Compound & Space group & Theory & ΔHf [eV/atom] \\
\hline
LiGdO2 (lithium gadolinium oxide) & #11 & DFT-r2SCAN & -3.0 \\
scheelite-type LiBiF4 & - & r2SCAN+rVV10 & -2.8 \\
BaSc2Sb (barium scandium antimonide) & #63 & r2SCAN+rVV10 & -0.7 \\
Ti-Nb-Sn compound Ti3Nb2Sn3 & #193 & DFT-r2SCAN & -0.3 \\
CuAl2-type Cr2B & - & DFT-PBE & -0.4 \\
Bi2CuFeO6 & R3 & r2SCAN+U & -1.3 \\
WSeBr & #216 & r2SCAN+rVV10 & -0.5 \\
Ir3InB4 (iridium indium boride) & #176 & DFT-r2SCAN & 0.0 \\
Sr2MgGe2O7 & P-421m & DFT-r2SCAN & -2.6 \\
K2Sn2S5 & C2/c & HSE06+D3 & -0.9 \\
TiCoGa5 & P4/nmm & DFT-r2SCAN & -0.3 \\
L10 PdZn & P4/mmm & DFT-r2SCAN & -0.6 \\
KCuZrTe3 & Cmcm & r2SCAN+rVV10 & -0.9 \\
Sr2SnF6 (strontium tin fluoride) & #63 & r2SCAN+rVV10 & -3.6 \\